DFT results

Ge1 Mn3 in Pm3̄n, cubic | r²SCAN | absorptive part of the interband relative permittivity at 0.5 eV: 76 | absorptive part of the interband relative permittivity at 0.75 eV: 60 | absorptive part of the interband relative permittivity at 1 eV: 41 | absorptive part of the interband relative permittivity at 1.25 eV: 30 | absorptive part of the interband relative permittivity at 1.5 eV: 20 | absorptive part of the interband relative permittivity at 2 eV: 16
La2 Ru3 Si1 in R3̄m, rhombohedral | r²SCAN | shear modulus of elasticity: 37.2 GPa | elastic modulus (E): 103 GPa | Poisson coefficient: 0.38 | density: 9.14 g cm⁻³ | bulk modulus: 139 GPa | universal anisotropy: 0.53
C₁₇H₈Br₂F₄O₂ in P1̄, triclinic | r2SCAN+rVV10 | electron band mass: 4.20 m_e
Bi4 Hf1 Ni4 Zr2 in I4̄2m, tetragonal | r2SCAN + spin-orbit coupling | spin-splitting energy ΔE (VB): 42 meV | valence-band spin-splitting coefficient α: 0.57 eV Å | CB spin splitting: 11 meV | spin-splitting coefficient αCB: 0.35 eV Å
Sb2 Se1 in C2/m, monoclinic | r2SCAN+rVV10 | 11 component of the elastic stiffness tensor in Voigt notation: 166 GPa | 12 component of the elastic stiffness tensor in Voigt notation: 17.5 GPa | 13 component of the elastic stiffness tensor in Voigt notation: 37.8 GPa | 22 component of the elastic stiffness tensor in Voigt notation: 94.6 GPa | 23 component of the elastic stiffness tensor in Voigt notation: 50.3 GPa | 33 component of the elastic stiffness tensor in Voigt notation: 77.5 GPa
Mn1 Na4 Np3 Se8 in R3̄m, rhombohedral | r2SCAN+rVV10 | Mn 3d PDOS per atom integrated over occupied states: 5.3 | band center ε_3d − EF of occupied Mn states: -3.28 eV | Np 6d PDOS per atom integrated over occupied states: 2.1 | Np 5f PDOS per atom integrated over occupied states: 4.1 | band center ε_5f − EF of occupied Np states: -0.86 eV | Se 4p PDOS per atom integrated over occupied states: 4.8
Cl7 Mo3 Se1 in Cm, monoclinic | r2SCAN+U+rVV10 shifted to the HSE06 gap | index of refraction at 589 nm almost perpendicular to the ab-plane: 2.44 | refractive index for 589 nm light polarised at an angle of 8° to the a-axis: 2.66 | n (E ∥ b, λ = 589 nm): 3.18
Bi1 Hg1 I6 Rb1 in P312, trigonal | r2SCAN+rVV10 | Vzz at the Rb nucleus: -0.77 ×10²¹ V/m² | asymmetry parameter of the electric field gradient at Rb: 0.00 | Rb quadrupolar coupling constant CQ (absolute value): 2.50 MHz | highest pure quadrupole resonance frequency of rubidium: 1.25 MHz | Vzz at the Bi nucleus: -0.57 ×10²¹ V/m² | asymmetry parameter of the electric field gradient at Bi: 0.00
Hf1 N2 Y1 in R3̄m, rhombohedral | r²SCAN | unscreened intraband plasma energy: 6.40 eV | lowest of the three principal unscreened plasma energies: 6.22 eV | lowest-energy plasmon: 2.52 eV | optical transparency window width ΔE above the plasmon: 0.54 eV | localised surface plasmon Q factor (−ε1/ε2) for 633 nm light: 5.0 | solar absorptance αs (opaque): 27 %
Al2 Ba2 Mg15 in R3̄m, rhombohedral | r²SCAN | Drude plasma frequency: 2.90 eV | square root of the mean-square Fermi velocity: 4.96 ×10⁵ m/s | interconnect figure of merit ρλ: 31.6 ×10⁻¹⁶ Ω m² | plasma frequency along the direction where it is lowest: 2.69 eV | largest principal plasma frequency: 3.28 eV | ρ × λ (best axis): 25.5 ×10⁻¹⁶ Ω m²
Br3 Ca1 Li1 in P2₁/m, monoclinic | HSE | calculated smallest direct gap: 5.97 eV | calculated band gap in the presence of spin-orbit coupling: 5.84 eV | calculated min. direct gap (incl. SOC): 5.84 eV
La2Ru2Ga3 in P-1, 99Ru Mössbauer spectrum | r²SCAN | Ru Mössbauer isomer shift with respect to ruthenium metal: -0.27 mm/s | Ru Mössbauer quadrupole coupling constant e²qQ: 1.07 mm/s | Vzz at the Ru nucleus: 13.8 ×10²¹ V/m² | asymmetry parameter of the electric field gradient at Ru: 0.59